crystal, space group, method, remark, energy relative to the composition-weighted average of MgLaCuP2 and MgLaAgP2 in their P3m1 forms [meV/atom]
Mg2La2CuAgP4, Cm, LDA, doubtful: it includes the strain energy of another functional's geometry, 0.096